monoclinic HfO$_2$, W–vacancy defect pair (WHf–VHf), spin magnetic moments of 0 and 1 μB in charge states 0 and -1, respectively | r²SCAN (remark: one charge is never the lowest (negative U); one vibration describes it poorly; such values missed their lab check) | effective phonon energy ħΩ in charge state 0, along the 0/-1 configuration coordinate: 54 meV | S$_{HR}$ in charge state -1, from the geometry of charge state 0: 99 | effective phonon energy ħΩ in charge state -1, along the 0/-1 configuration coordinate: 31 meV
decomposition of adsorbed CHCHCCHCHCHCO to adsorbed CHCHCHCCHCH and adsorbed CO on the Rh(100) surface | harmonic transition-state theory on r²SCAN+rVV10//rev-vdW-DF2 (remark: the same calculation in rev-vdW-DF2 missed its lab check on barriers) | 200 °C forward rate constant, log10(k/s⁻¹): 3.4 | 300 °C forward rate constant, log10(k/s⁻¹): 5.2 | 400 °C forward rate constant, log10(k/s⁻¹): 6.5 | log10 k$_b$ (s⁻¹ per site, unit coverages) at 300 °C: 0.9
amorphous InZnO_x (In/Zn = 1/5), Zn atom (bonded to 4 O; 2.70 Å from the defect) at interstitial H (charge -1; as H on metal; nearest metals Zn at 1.6 Å, Zn at 1.6 Å, Zn at 2.6 Å, Zn at 2.7 Å and Zn at 2.9 Å) | r²SCAN (remark: not checked against measurements; a learned potential made the glass; the structure isn't a minimum in HSE06; usually not the lowest form at this charge; includes a lasting rearrangement of the glass; without the cell's charged background, about 0.2 eV higher per unit of positive charge; with the core hole its sign may differ) | initial-state Zn 1s core-level binding energy shift relative to the Zn average in the defect-free film: -0.09 eV | Zn 1s binding energy shift in the initial-state approximation, relative to the same atom without the defect: 0.07 eV
Ti-substituted Pca2₁ HfO$_2$, 12.5% of cation sites, (111) film with ε$_{xx}$ = ε$_{yy}$ = 0% in the film plane, one Hf$_{28}$Ti$_4$O$_{64}$ SQS supercell, all polar units switched together via the tetragonal phase | HSE06 on r²SCAN+rVV10 geometries (remark: the tetragonal structure is distorted) | calculated band gap E$_g$ (at the transition state): 4.7 eV
α-cristobalite SiO$_2$(101) with a single-silanol density of 4.9 nm⁻², reaction O-WF5* + Me2NNH2 → O-WF4(NHNMe2)* + HF (co-reactant's ligand exchange; following O-H* + WF6 → O-WF5* + HF; the grafted W is bonded to one O of the surface), periodic cell with a 1.63 nm² cross section | HSE06-D3(BJ)//r²SCAN+rVV10 (remark: not checked against measurements) | adsorption energy E$_{ads}$ of the reactant (negative = exothermic): -1.15 eV | E$_{rxn}$ (non-interacting reactants to non-interacting products): -0.24 eV | reaction energy ΔE from non-interacting reactants to adsorbed products, desorption not included: -0.73 eV | energy cost of releasing the product molecule from the surface into the gas phase: 0.48 eV
HCOOH(a) → HCOO(a) + H(a) on Ir(111) precovered with 1.9 hexafluoroacetylacetonato ligands/nm², 1.61 nm² cell, hfac: hexafluoroacetylacetonate | harmonic transition-state theory on optB88-vdW//rev-vdW-DF2 (remark: the same calculation in rev-vdW-DF2 missed its lab check on clean surfaces' barriers; any barrier to entering the layer is left out) | log10(s$_r$) at 300 °C, with s$_r$ the reactive sticking coefficient without blocking by the layer: -0.2
abstraction reaction ScBr$_3$ + SiCl$_3$ → ScBr$_2$ + SiBrCl$_3$ in the gas phase | PW6B95-D3(BJ)//ωB97X-D3(BJ) (remark: the same calculation in ωB97M-V missed its lab check on transition metals' reaction enthalpies) | enthalpy change of the reaction at 298 K: 46.0 kJ/mol
beta-Ga2O3 [C2/m], Si on Ga's site next to Ti on Ga's site, charge +1, spin 1/2, on the Ga site with 4 O at a mean 1.84 Å and the Ga site with 6 O at a mean 2.00 Å, about Cs symmetry, nucleus: Ga with 4 O at 1.83 to 1.87 Å, 3.46 Å from the atom with the most spin, mean of 2 alike | PBEsol on HSE06 geometries | nuclear quadrupole coupling constant (NQCC) of gallium-69: 14.5 MHz | net unpaired spin inside the atomic Voronoi polyhedron: 0.001 electrons
cuprite (Cu$_2$O), P interstitial defect ($\mathrm{P_{i}}$), most stable configuration on the diffusion path | r²SCAN (remark: a rival form or path lies close; not checked against measurements) | Ω$_{rel}$ for q = +1 with E$_F$ at the valence-band maximum: 12.0 Å³ | relaxation volume in charge state +1 with the Fermi level at the conduction band minimum: 14.9 Å³
gas-phase ionizing electron–MgH(NiPr$_2$) collision yielding H + Mg(NiPr$_2$)⁺ + 2e with the ion in a rearranged structure | r²SCAN-D4//ωB97X-D3(BJ) (remark: not checked against measurements) | thermochemical threshold E$_{th}$(0 K): 9.38 eV
cubic BP [F-43m], O_P at the (111) CTB, rotational twin, charge state +1 | HSE06 on r²SCAN geometries (remark: not checked against measurements) | dopant segregation energy at the site closest to the fault plane, taken from the side of the polar fault with the lower dopant energy, negative values meaning segregation is favored: 0.067 eV | dopant segregation energy at the most favorable site near the fault, taken from the side of the polar fault with the lower dopant energy, negative values meaning segregation is favored: 0.005 eV
H-terminated Ge(110) (one H per top Ge atom) with 0.7 HF per nm² adsorbed, removal of one surface atom as GeHF(g), lateral cell area of 1.36 nm² | rev-vdW-DF2//r²SCAN+rVV10 (remark: not checked against measurements; a rebuilt layer, which a real surface needn't reach; an upper bound) | energy cost of removal at the easiest site found, with any ligands abstracted from the surface: 2.79 eV